Calculations on yttrium scandium indium nitride (YSc2In2N5) in Imm2 with r²SCAN+rVV10+SOC yield an E_f of -1.27 eV per atom.

With PBEsol, we obtain for a sheet of Sn6MgZnO8 a theoretical min. direct gap of 2.746 eV.

With PBE+D3, we obtain for gallium aluminum nitride (GaAlN2) in P3m1 ((11-20) plane strained biaxially by +2%) a theoretical energy band gap of 2.38 eV.

With vdW-DF-C09, we obtain for Al8BC5 in R-3m (+0.8% strain applied along the [0001] axis) a theoretical energy band gap of 0.00 eV.